Calculated properties

At the r2SCAN+U+rVV10 level, C$_{2}$H$_{14}$CuF$_{8}$N$_{2}$O$_{4}$V$_{2}$ in No. 2 shows a m(Cu) of -0.75 μB and a m(V) of 0.72 μB.
According to r2SCAN+U, MoTl$_{2}$KF$_{6}$ in No. 225 has a m(Mo) of 1.73 μB and a m(F) of 0.03 μB.
According to r2SCAN+rVV10, C$_{20}$H$_{16}$Br$_{2}$CuN$_{8}$S$_{2}$ in No. 2 has a m(Cu) of 0.56 μB and a m(Br) of 0.10 μB.
According to r²SCAN, Ir$_{3}$NpRb$_{2}$O$_{12}$ in No. 166 has a m(Np) of -1.03 μB.
According to r²SCAN, Mo$_{4}$EuK$_{5}$O$_{16}$ in No. 10 has a m(Eu) of 5.96 μB.
According to r2SCAN+U, Ca3EuMn2O8 in P4mm has a m(Eu) of -6.19 μB.
According to r2SCAN+rVV10, Cs3Nb2OCl10 in I4/mmm has a m(Nb) of 0.22 μB and a m(O) of -0.07 μB.
At the r2SCAN+rVV10 level, UMgRbTe$_{3}$ in No. 11 shows a m(U) of 2.80 μB.
According to r²SCAN, Sr$_{4}$Cs$_{3}$F$_{12}$ in No. 204 has a m(F) of 0.08 μB.
According to r2SCAN+U+rVV10, VMgK$_{2}$Br$_{6}$ in No. 14 has a m(V) of 2.60 μB.
According to r2SCAN+rVV10, PaLa$_{2}$Na$_{2}$Se$_{6}$ in No. 12 has a m(Pa) of 0.96 μB.
At the r²SCAN level, Mn$_{6}$C$_{2}$N in No. 162 shows a m(Mn) of 2.49 μB, a m(C) of -0.29 μB and a m(N) of -0.17 μB.